Calculated properties

formula  space group  functional  formation enthalpy [eV per atom]
monoclinic YbSiO3  C2/c, #15  r2SCAN meta-GGA  -3.17